GeSb2Se2Te2 (space group R3m), sheet, 2 layers by HSE06 hybrid DFT (remark: doubtful: the step to a band edge, which was taken from another method's bands, may not hold here) → work function Φ 3.90 eV
HfTiN (1 0 0) (space group Pmn2_1, no. 31), 4.7-Å-thick slab by DFT-LDA → work function Φ 3.20 eV
Hf3Ge2 (space group P4/mbm), (100) surface, 7.1 Å film by rVV10 → work function Φ 4.14 eV
CoNi2Si6 (1 0 0) (space group I4/mmm, no. 139), 3.8-Å-thick slab by r2SCAN meta-GGA → work function Φ 4.55 eV